Within TPSS, rutile-type SiO₂ (remark: doubtful: it includes the strain energy of another functional's geometry) is found to have an energy relative to the C2/c structure of 124.0 meV/atom.